Calculated properties

compound; system; theory; remark; result
amorphous SiO2 with 4.1 OH per nm²; "reaction O-H* + Mo(NtBu)2(NMe2)2 → O-Mo(NtBu)2(NMe2)* + HNMe2 (Mo(NtBu)2(NMe2)2 = bis(tert-butylimido)bis(dimethylamido)molybdenum) at a full inhibitor layer of (dimethylamino)trimethylsilane (bound by SiMe3(NMe2) + H* → SiC3H9* + C2H7N; 2.8 per nm²), 1.45 nm² cell"; HSE06-D3(BJ)//r2SCAN+rVV10; "not checked against measurements; one patch of a glass that a learned potential made; the slab has a lower form"; "saddle-point energy relative to the isolated reactants 1.57 eV; E_a from the adsorbed state 2.30 eV; ΔE_rxn (separated reactants → adsorbed products) 1.56 eV; ΔE_rxn (separated reactants → separated products) 0.95 eV"
bare Ru(0001); "reaction MoCl5 → MoCl4* + Cl* at a full inhibitor layer of acetylacetone (enol) (bound by Hacac → C5H7O2* + ½ H2; 2.5 per nm²), less one molecule per cell,, 1.57 nm² cell"; optB88-vdW//r2SCAN+rVV10; "not checked against measurements; its electronic state is in doubt"; "saddle-point energy relative to the isolated reactants -4.06 eV; inhibitor-induced shift in transition-state energy (inhibited minus uninhibited surface, each at its best site) 0.90 eV"
amorphous Al₂O₃ with 7.2×10¹⁴ OH/cm²; "reaction O-H* + MoCl5 → O-MoCl4* + HCl at a full inhibitor layer of butyltrihydroxysilane (bound by Si(nBu)(OH)3 + OH* → SiC4H11O3* + H2O; 3.6 per nm²), less one molecule per cell,, 1.11 nm² cell"; r2SCAN+rVV10; "not checked against measurements; an unconfirmed saddle; one patch of a glass that a learned potential made; the reference layer relaxed to a lower form; the slab has a lower form"; "saddle-point energy relative to the isolated reactants -0.95 eV; E_a from the adsorbed state 0.28 eV; inhibitor-induced shift in transition-state energy (inhibited minus uninhibited surface, each at its best site) 0.37 eV"
amorphous Si3N4 with 4.3 NH2 and 4.3 NH per nm²; "reaction [C11H19O2]* + Hf(NMe2)4 → NMe2* + [C11H19O2]Hf(NMe2)3 (Hf(NMe2)4 = tetrakis(dimethylamido)hafnium) at a full inhibitor layer of 2,2,6,6-tetramethyl-3,5-heptanedione (enol) (bound by Hthd + NH2* → C11H19O2* + NH3; 1.7 per nm²), 1.16 nm² cell"; optB88-vdW//r2SCAN+rVV10; "not checked against measurements; from a constrained structure, not a true saddle; its edge-sharing tetrahedra may be unusually reactive; one patch of a glass that a learned potential made; the slab has a lower form"; "saddle-point energy relative to the isolated reactants 6.18 eV; E_a from the adsorbed state 7.11 eV"
W (110), bare; "reaction HfCl4 → HfCl3* + Cl* at a full inhibitor layer of CF3COOH (bound by CF3COOH → C2OF3* + O* + ½ H2; 3.4 per nm²), 1.48 nm² cell"; optB88-vdW//r2SCAN+rVV10; "not checked against measurements; from a constrained structure, not a true saddle"; "saddle-point energy relative to the isolated reactants -1.09 eV; E_a from the adsorbed state 0.06 eV; inhibitor-induced shift in transition-state energy (inhibited minus uninhibited surface, each at its best site) 1.36 eV"